Task: estimate the LDA result for ordered Al0.375In0.375Ga0.25N (space group Cm, monoclinic) (remark: doubtful: it includes the strain energy of another functional's geometry).
Answer: mixing energy relative to In3GaN4 and Al3GaN4 in the Pm structure 57.24 meV atom⁻¹